Formula & Space group & Theory & Result \\
\hline
La2RhIrAl4 & Amm2 & DFT-r2SCAN & absorption cross section per unit volume of a small sphere in water from 400 to 700 nm 18 μm²/μm³; absorption cross section per unit volume of a small sphere in water from 700 to 1350 nm 6.0 μm²/μm³ \\
monoclinic Sr₂La₆Cu₃IrO₁₆ & C2/m & DFT-r2SCAN & average on-site plus induced spin moment μ_s per Ir 1.06 μB \\
monoclinic Zn(H₂SO₄)₂(HSO₄)₂ & P2₁/c & r²SCAN+rVV10 & modulus of rigidity 15.6 GPa; elastic modulus (E) 38.7 GPa; lateral contraction ratio ν 0.24; density 2.67 g/cc; inverse volume compressibility 21.4 GPa; elastic anisotropy (universal index) 1.5 \\
hexagonal Ta₂InB & P6₃/mmc & DFT-r2SCAN & formation energy -0.46 eV atom⁻¹ \\